DFT results

| crystal | space group | method | result |
|---|---|---|---|
| PdPt7Se8 | Pm, #6 | PBEsol | average distance between Pd and its 4 nearest neighbours 2.452 Å; average distance between Pt and its 4 nearest neighbours 2.439 Å |
| Na4CuPdF8 | P-1, #2 | r²SCAN | average distance between Pd and its 4 nearest neighbours 1.976 Å |
| Na4PdPtAs4 | C2/m, #12 | PBE | average distance between Pd and its 4 nearest neighbours 2.541 Å; average distance between Pt and its 4 nearest neighbours 2.533 Å |